First-principles data

When InAlO2(0001) [No. 166] is calculated with r2SCAN+rVV10, the surface energy is 0.79 J/m².